First-principles data

Compound & Symmetry & System & Theory & Remark & Result \\
\hline
rhombohedral Nb9SeS8 & R3m & distant pair & MS2 & - & N(E) within ~0.4 eV of E_F 0.605 states/eV per atom \\
tetragonal MgNbPd6 & P4/mmm & - & HISS & - & N(E) within ~0.4 eV of E_F 0.196 states/eV per atom \\
tetragonal Ca5GaGe2 & I4/mcm & Si_Ga, 1-in-4 replacement & r2SCAN+SOC & doubtful: the average over energy may be far from the value at the Fermi level itself, and can even change the other way & N(E) within ~0.4 eV of E_F 0.542 states/eV per atom \\
Zr3RuRh2 & P4/mmm & - & WC & - & N(E) within ~0.4 eV of E_F 0.811 states/eV per atom \\
γ-brass Ag9In4 & - & neutral Va_Ag (site 5 of 6), 52-site supercell & r2SCAN & - & N(E) within ~0.4 eV of E_F 0.225 states/eV per atom \\
monoclinic Sn3Ge7C2 & Cm & Sb_Sn (site 1 of 3), 1-in-9 replacement & PBEsol & - & N(E) within ~0.4 eV of E_F 0.203 states/eV per atom \\
monoclinic Ag3Al5 & P2/m & neutral Va_Al (next to 4 Ag and 8 Al), 32-site supercell & r2SCAN+rVV10 & - & N(E) within ~0.4 eV of E_F 0.322 states/eV per atom \\
Rh6CrReAs8 & Cm & - & PBEsol & - & N(E) within ~0.4 eV of E_F 0.433 states/eV per atom; spin polarisation near the Fermi level -2.40 %; largest atomic spin magnetic moment 1.463 μ_B; Rh3ReAs4–Rh3CrAs4 mixing energy (Pm endmembers as reference) -4.270 meV/atom \\
hexagonal YbPt2B & P6222 & - & rev-vdW-DF2 & - & N(E) within ~0.4 eV of E_F 0.373 states/eV per atom \\
tetragonal Mn5NiS8 & I-4m2 & Co_Mn (6-fold site), 1-in-10 replacement & r2SCAN & - & N(E) within ~0.4 eV of E_F 0.502 states/eV per atom; spin polarisation near the Fermi level 25.99 %; net μ_spin per cell 12.89 μ_B; largest atomic spin magnetic moment 3.732 μ_B \\
Zr6FeBi2 & P31m & neutral Zr vacancy (14-fold site), 27-atom cell & r2SCAN+SOC & - & N(E) within ~0.4 eV of E_F 0.847 states/eV per atom \\
monoclinic Ti3Ni2Si4 & C2/m & Ag_Ni, 1-in-8 replacement & PBEsol & - & N(E) within ~0.4 eV of E_F 0.513 states/eV per atom \\
tetragonal SrMg5 & P4/mmm & neutral Va_Mg (site 2 of 3), 54-site supercell & MS-PBEl & - & N(E) within ~0.4 eV of E_F 0.497 states/eV per atom \\
tetragonal TiCo2Al3 & P4/mmm & neutral Va_Co, 24-site supercell & PBEsol & - & N(E) within ~0.4 eV of E_F 0.643 states/eV per atom \\
trigonal TiSi2NbC4 & P3m1 & neutral Va_Nb, 32-site supercell & HSE06 & - & N(E) within ~0.4 eV of E_F 0.151 states/eV per atom \\
tetragonal MgRh2NiC & P4/mmm & neutral Va_Mg, 30-site supercell & optPBE-vdW & - & N(E) within ~0.4 eV of E_F 0.617 states/eV per atom \\